When ordered Si0.5Ge0.5O2 (F-43m, #216) is calculated with DFT-r2SCAN (remark: doubtful: it includes the strain energy of another functional's geometry), the formation energy from the elements is -2.23 eV per atom.

When Ba2Cd2BiAsF2 (P4mm, #99) (1:1 superlattice) is calculated with PET-MAD-S 1.6 (machine-learned potential), the bulk modulus is 41 GPa.